Calculated properties

Calculations on Al(CH3)* + H* → Al* + CH4* on the Al-terminated NiAl(100) surface with rev-vdW-DF2 yield a Al-C distance in the transition state (breaking bond) of 2.18 Å, a C-H distance in the transition state (forming bond) of 1.52 Å, a magnitude of the transition state's imaginary frequency (rigid slab) of 1396 cm-1, a net Bader charge on the adsorbate in the transition state of -0.35 e and a zero-point correction to the forward barrier of -0.03 eV.